transition-state theory on HSE06-D3(BJ)//r2SCAN+rVV10 predicts that the reaction SiH2Cl2(g) → SiHCl2* + H* (dissociative adsorption; SiHCl2 goes to the Ge atom and H to the Si atom) at neighbouring atoms of two dimers in one row (bare Si and bare Ge) on clean silicon (001) surface with a 2×1 reconstruction (2.36 nm² cell) (remark: r2SCAN+rVV10 missed its lab check on barriers; the path was followed in a higher electronic state) has a log10 r (r in s⁻¹ per free site), from the gas phase at 1 Torr and 400 °C of 1.9, a log10 r (r in s⁻¹ per free site), from the gas phase at 1 Torr and 600 °C of 1.8, a log10 r (r in s⁻¹ per free site), from the gas phase at 1 Torr and 800 °C of 1.8, a log10 r (r in s⁻¹ per free site), from the gas phase at 1 Torr and 1000 °C of 1.8, a log10 of the surface reaction rate constant in s⁻¹, starting from the adsorbed state, at 400 °C of 8.6 and a log10 of the surface reaction rate constant in s⁻¹, starting from the adsorbed state, at 600 °C of 9.3.

transition-state theory on r2SCAN+rVV10 (no better than guessing on published processes) predicts that the initial uptake of dimethylbis(methylcyclopentadienyl)hafnium with no inhibitor on Si(100)-(2×1), with one H on each dimer atom versus amorphous SiO2 with 4.1 OH per nm² (precursor at 10 Pa) (remark: this method missed its lab check on sticking probabilities; first steps on ideal surfaces, not a film's selectivity; one patch of a glass that a learned potential made; the slab has a lower form; this approach missed its lab check on selectivity) has a common logarithm of the H-terminated Si to SiO2 uptake-rate ratio at T = 150 °C of -11.9, a common logarithm of the H-terminated Si to SiO2 uptake-rate ratio at T = 250 °C of -9.6 and a common logarithm of the H-terminated Si to SiO2 uptake-rate ratio at T = 350 °C of -8.0.

r2SCAN+rVV10 predicts that a vacuum-separated HfO2 (201) slab containing 7 cation planes and constructed from the antipolar orthorhombic structure (space group Pbca) (indexed on a 10.0 × 5.2 × 5.0 Å cell, bare) (remark: not checked against measurements; the k-mesh can miss a band edge) has an average bulk-based EA of the two surfaces of 1.62 eV.

r²SCAN gives TiNi2Cu (space group Pmmn) (with the a axis shorter than b) (remark: not checked against measurements) a ballistic conductance per unit area across the (111) plane of 0.632 ×10¹⁵ S/m² and an orientation-averaged ballistic conductance per unit area of 0.637 ×10¹⁵ S/m².

HSE06 ΔSCF on r2SCAN geometries gives an O atom (neighbours Ga at 1.95 Å (which has 4 O), In at 2.15 Å (5 O), In at 2.18 Å (5 O), In at 2.25 Å (6 O)) in amorphous In-Ga-Zn-O (In:Ga:Zn = 3:1:1) (defect-free, quenched sample 4) (remark: not checked against measurements; a learned potential made the glass) an O 1s binding energy relative to the average for oxygen in the defect-free film of 0.74 eV.

rev-vdW-DF2 predicts that CH3CHCH2(ads) on PtSi(011) (b < a < c setting) with outermost Si layer has a change in zero-point energy upon adsorption of 0.06 eV, a total net Bader charge summed over the adsorbate atoms of -1.11 e, an adsorption-induced work function shift Δφ for a surface area of 1.58 nm² per adsorbate of -0.36 eV and a highest harmonic wavenumber of the adsorbate of 2996 cm^-1.

HISS predicts that oxygen interstitial in a-InGaZnO4 (at a site where it rests at charge 0 as a peroxide ion, with O bonded to Ga at 1.91 Å, In at 2.63 Å, and O bonded to In at 2.17 Å, In at 2.24 Å, Fermi level at the conduction band minimum, against ½O2) (remark: a learned potential made the glass; not checked against measurements, and a related check on crystals missed; a single hole may be bound too weakly; one site in one model; includes a lasting rearrangement of the glass; a lower form of another sort isn't counted) has an E_form, charge state -1 of -0.17 eV.

PBE0-D3(BJ)//ωB97X-D3(BJ) predicts that the gas-phase ligand exchange CuI + SiH3N(CH3)2 → Cu(N(CH3)2) + SiH3I (remark: not checked against measurements) has a reaction enthalpy ΔH_r (298 K) of 157.6 kJ mol⁻¹.

ωB97X-D3(BJ) gives gaseous HfF4(PH3)⁺ (doublet, in loosely held pieces, cation of: tetrafluoro(phosphine)hafnium) a closest Hf-F distance of 1.883 Å and a Hf–P interatomic distance of 4.303 Å.

r2SCAN ΔSCF on r2SCAN+rVV10 geometries predicts that an O atom (bonded to H and Si, and to Al of the surface) of intact adsorbed SiMe3(OH) on amorphous Al2O3 with 7.2 OH per nm² (coverage 0.90 per nm²) (remark: its lab check passed, but had no case like this; one small patch, and a learned potential made the glass; the surface is metastable, as it has a lower form) has a binding energy E_b of the oxygen 1s level with respect to the vacuum level of the surface without adsorbates (calibrated to one measured line) of 539.08 eV, a binding energy offset of the oxygen 1s photoemission peak from the substrate's own peak of 3.05 eV, an O 1s initial-state shift vs. the substrate line of 2.24 eV and a relaxation contribution to the O 1s chemical shift with respect to the substrate peak of 0.81 eV.

optB88-vdW//r2SCAN+rVV10 gives HfCl4 adsorbed on a full inhibitor layer of bis(dimethylamino)dimethylsilane (bound by SiMe2(NMe2)2 + H* → SiC4H12N* + C2H7N; 2.3 per nm²) on hydroxylated m-ZrO2(-111) with 4.5 × 10¹⁴ bridging OH/cm² (1.33 nm² cell) (remark: not checked against measurements; the reference layer relaxed to a lower form) a molecular E_ads, negative for exothermic adsorption of -0.47 eV.

scalar-relativistic PBE0 gives an isolated system of one neutral phosphorus atom and one neutral tungsten atom (lowest electronic state found, relative to the separate atoms) (remark: not checked against measurements; lacks spin-orbit coupling, which matters here) an interatomic potential at 1.5 Å of 9.813 eV, an interatomic potential at 1.6 Å of 4.153 eV, an interatomic potential at 1.8 Å of -1.778 eV and an interatomic potential at 2 Å of -3.691 eV.

HISS + transition-state theory with a kT/h prefactor predicts that a near-interface N dangling bond with three Ga back bonds for SiO2 on polar-oriented GaN (0.8 Å into the GaN from interface 2, the N face, (000-1), of GaN against SiO2, total charge 0, reaction: N-H → bare N + H on a nearby anion) (remark: one path at one site in one model; not checked against measurements) has a base-10 logarithm of the zero-point-corrected forward rate in s⁻¹ at 125 °C of -5.1 and a base-10 logarithm of the zero-point-corrected forward rate in s⁻¹ at 400 °C of 2.5.

PBE0-D3(BJ)//ωB97X-D3(BJ) predicts that the gas-phase dissociative electron attachment e⁻ + Hf(MeCp)2Me(OMe) → Hf(MeCp)2Me + OCH3⁻ (remark: not checked against measurements) has a thermodynamic threshold energy at 0 K of 3.02 eV.

ωB97M-V/C-PCM//B3LYP-D4 gives wet-chemical Si-Si bond oxidation by aqueous peracetic acid in a Si(SiH3)(OH)F-SiH3 cluster representing silicon (3 further explicit waters, etchant at 1 mol/L, multistep oxidation) (remark: this method missed its lab check) an activation free energy at 25 °C (largest rise from the reactants or any earlier minimum) of 74.8 kJ mol⁻¹ and a per-bond log10 TST rate (rate in s⁻¹) for 1 M etchant at T = 25 °C of -0.3.

r2SCAN+rVV10 predicts that an adatom of Cl on free-standing monolayer 1T-SnSe2 (remark: such values missed their lab check) has a (+/-) charge transition level above the VBM of 0.80 eV, a (+/-) charge transition level below the CBM of 0.30 eV and a vacuum-referenced (+1/-1) charge transition level of -5.54 eV.

HSE06 (partly with r2SCAN force constants) + T-matrix and Boltzmann transport predicts that Sb at the B position in cubic boron nitride (space group F-43m, no. 216) (charge +1, 1 unpaired electron, no free-carrier scattering, 1e20 defects/cm³) (remark: the same calculation in r2SCAN missed its lab check on dopants that give free carriers; leaves out scattering by the defect's spin or reorientation; from a small supercell, whose images affect the defect strongly) has a κ_L (300 K, defect mass perturbation only) of 346 W m-1 K-1.

r2SCAN+rVV10 predicts that a free-standing (100) film of 6 cation layers cut from β (C2/m) Ga2O3 (indexed on a 12.2 × 3.0 × 5.8 Å cell, 2×1 cell, with 1 × (O added as a peroxide) on each face per 35 Å² cell) (remark: not checked against measurements) has a tensile surface stress along the 6.08 Å in-plane lattice vector (compression negative) of -1.77 N/m, a surface stress σ_s perpendicular to the 6.08 Å cell vector (negative if compressive) of 0.44 N/m and an abs. shear surface stress (along the 6.08 Å cell axis) of 0.72 N/m.

LDA gives calcium- and silicon-codoped wurtzite AlN, with 25% and 25% of cation sites occupied, respectively (stress-free, one quasi-random Al24Ca12Si12N48 cell) a v_L along c at constant D of 9.25 km/s.

CCSD(T)//PBE0-D3(BJ) gives the gas-phase reaction PBr3 + NH3 → PBr2(NH2) + HBr (remark: not checked against measurements; the barrier from the reactants' complex may be much higher) a single-step enthalpy barrier at 298 K from separated reactants of 27.8 kJ mol⁻¹.

rev-vdW-DF2 gives CH2CCHCCH2 on a NiSi(010) surface terminated by both Ni and Si atoms (indexed with b < a < c) a total net Bader charge summed over the adsorbate atoms of -2.07 e, an adsorption-induced work function shift Δφ for a surface area of 1.16 nm² per adsorbate of -0.53 eV and a highest harmonic wavenumber of the adsorbate of 3097 cm^-1.

DD-PBE0 gives O-site F in amorphous In-Zn mixed oxide ([In]:[Zn] = 2:1) (at an O site originally bonded to In at 2.09 Å, In at 2.09 Å, In at 2.12 Å, Fermi level at the conduction band minimum, against ½F2 and ½O2) (remark: a learned potential made the glass; not checked against measurements; one site in one model) an E_form, charge state +1 of -1.46 eV.

r2SCAN-D4/SMD//B3LYP-D4 predicts that aqueous Y-O scission with HCl as the etching species (YCl2(H2O)-OY(OH)2(H2O) cluster for Y2O3) (3 further explicit waters, etchant at 1 mol/L, its parts already together, a path on which the metal first binds the new group) (remark: this method missed its lab check; includes the metal's uptake of water; the metal may hold too few waters; forms with a further bridge, which can be much lower, were left out) has a Gibbs free energy of the product complex relative to the separated reactants at 25 °C of -83.1 kJ mol⁻¹.

ωB97M-V//ωB97X-D3(BJ) predicts that the gas-phase dissociation FeCpH(CO)2⁺ → FeCpH(CO) + CO⁺ (remark: not checked against measurements; the double hybrid and the other functionals disagree) has a fragmentation energy at 0 K of 8.31 eV.